Simulation summary

We ran HSE06 on the (100) face of WCoNi2 [I4/mmm] (5.2 Å thin film) (remark: doubtful: it includes the strain energy of another functional's geometry) and found that its γ_surf is 2.1 J/m^2.
We ran mBEEF on the (001) surface of Ti2Ga [Cmcm] (4.5 Å film) (remark: doubtful: it includes the strain energy of another functional's geometry) and found that its γ_surf is 1.9 J/m^2.
When the (001) face of TaPd2 [I4/mmm] (12.5 Å thin film) is calculated with r²SCAN, the γ_surf is 2.2 J/m^2.
We ran HSE06 on the (010) surface of Pt2B [Pnnm] (5.6 Å film) (remark: doubtful: it includes the strain energy of another functional's geometry) and found that its γ_surf is 2.1 J/m^2.
When the (100) face of Ca2Ti2SnO8 [C2/m] (10.4 Å thin film) is calculated with PBEsol, the γ_surf is 1.0 J/m^2.
When the (100) face of AgGa2AsSe2 [I-4m2] (8.0 Å thin film) is calculated with vdW-DF3-opt2 (remark: doubtful: it includes the strain energy of another functional's geometry), the γ_surf is 0.5 J/m^2.
When the (10-10) face of BaZrO3 (barium zirconate) [R-3c] (3.4 Å thin film) is calculated with PBEsol, the γ_surf is 0.9 J/m^2.
We ran r²SCAN on the (110) surface of B2 ScZn [Pm-3m] (4.7 Å film) and found that its γ_surf is 1.5 J/m^2.
When the (11-20) face of BaHfP2 [R-3m] (7.8 Å thin film) is calculated with r²SCAN, the γ_surf is 0.8 J/m^2.
We ran r²SCAN on the (10-10) face of ScAgGe [P-62m] (7.9 Å thin film) and found that its γ_surf is 1.4 J/m^2.
When the (110) face of Ag9Cu [P4/mmm] (4.1 Å thin film) is calculated with MACE-MPA-0 (machine-learned potential), the γ_surf is 0.8 J/m^2.
When the (100) surface of BaRhGe3 [I4mm] (4.5 Å film) is calculated with LDA (remark: doubtful: it includes the strain energy of another functional's geometry), the γ_surf is 1.1 J/m^2.